First-principles data

Task: estimate the DFT (PBEsol) result for InScO2 (space group P63/mmc, #194) (remark: without LO-TO splitting).
Answer: ω_max(Γ) 594 cm^-1